Computed values

HSE06 predicts that N replacing O, plus added F, near the interface of an amorphous Al2O3 layer on amorphous InGaZnO4 (d_int = 0.2 Å (in a-InGaZnO4, from interface #1)) (remark: one site in one model; its depth differs with its charge; not checked against measurements) has an energy gain on capture of a free F atom (positive if bound) without change of the charge state +1 of 3.83 eV, an energy gain on capture of a free F atom (positive if bound) without change of the charge state 0 of 3.80 eV, an energy gain on capture of a free F atom (positive if bound) without change of the charge state -1 of 3.75 eV and an energy released on binding a free F atom, with the Fermi level at the conduction-band minimum of amorphous InGaZnO4 of 4.01 eV. ωB97X-D3(BJ) gives the transition state for the gas-phase protolysis reaction Nb(NH2)F4 + NH3 → Nb(NH2)2F3 + HF (via the spin-singlet route) an absolute value of the imaginary frequency of 39 cm-1 and a Hirshfeld fragment charge (first reactant) of -0.04 e.